RPBE ΔSCF on r2SCAN+rVV10 geometries gives a surface Pd atom (bonded to H and 9 Pd; level with the adsorbate-free surface's top heavy atom; one of 8 alike) beside reacted Si2H6 (split into 2 × SiH (on Pd) and 4 × H (on Pd)) on bare Pd(111) (coverage 0.95 per nm²) (remark: its lab check passed, but had no case like this; other products may be lower) a Pd 3d5/2 core-level binding energy (CLBE, Fermi-level reference, aligned to one measured peak) of 335.08 eV and a Pd 3d5/2 relative binding energy (substrate line set to zero) of -0.01 eV.